DFT results

Calculations on TeF$_{5}$(H$_{2}$O)⁻ (aq) (singlet with an octahedral ligand arrangement) with ωB97M-V/SMD//B3LYP-D4 with 12 explicit outer waters yield a net IAO charge on the outer-sphere waters of -0.15 e.
Calculations on the dication [Pd(C$_{2}$H$_{3}$N$_{3}$)(H$_{2}$O)$_{3}$]²⁺ in water (square planar, singlet, ligand bound by 1 ring N, protonated at ring N; ligand, in any protonation state: 1,2,4-triazole) with ωB97M-V/SMD//B3LYP-D4 with 12 explicit outer waters yield a net IAO charge on the outer-sphere waters of 0.55 e.
With ωB97M-V/SMD//B3LYP-D4 with 12 explicit outer waters, we obtain for NbO(C$_{2}$H$_{4}$NO$_{2}$)(OH)$_{3}$⁻ (aq) (octahedral, singlet, ligand bound by 1 amine N and 1 carboxyl O; ligand, in any protonation state: glycinate) a net IAO charge on the outer-sphere waters of -0.27 e.
Calculations on the [Al(C$_{2}$H$_{6}$O$_{2}$)(H$_{2}$O)$_{5}$]3+ cation in aqueous media (octahedral, singlet, ligand bound by 1 alcohol OH, protonated at alcohol O and coordinated alcohol O; ligand, in any protonation state: ethylene glycol) with ωB97M-V/SMD//B3LYP-D4 with 12 explicit outer waters yield a net IAO charge on the outer-sphere waters of 0.92 e.
Calculations on [AsCl$_{3}$(H$_{2}$O)](aq) (four-coordinate seesaw, total spin 0) with ωB97M-V/SMD//B3LYP-D4 with 12 explicit outer waters yield a net IAO charge on the outer-sphere waters of 0.08 e.
With ωB97M-V/SMD//B3LYP-D4 with 12 explicit outer waters, we obtain for Co(C$_{5}$H$_{10}$NO$_{2}$S)(H$_{2}$O)$_{3}$⁺ (aq) (octahedral, quartet, ligand bound by 1 amine N, 1 carboxyl O and 1 thioether S; ligand, in any protonation state: L-methioninate) a net IAO charge on the outer-sphere waters of 0.15 e.
Calculations on [Cu(C$_{2}$H$_{3}$O$_{2}$)(OH)(H$_{2}$O)$_{3}$](aq) (square pyramidal, doublet, ligand bound by 1 carboxyl O; ligand, in any protonation state: acetate) with ωB97M-V/SMD//B3LYP-D4 with 12 explicit outer waters yield a net IAO charge on the outer-sphere waters of -0.08 e.
Calculations on aqueous [MoO2(C4H3O5)(OH)]²⁻ (octahedral, singlet, ligand bound by 1 alcohol O and 2 carboxyl O; ligand, in any protonation state: L-malate) with ωB97M-V/SMD//B3LYP-D4 with 12 explicit outer waters yield a net IAO charge on the outer-sphere waters of -0.47 e.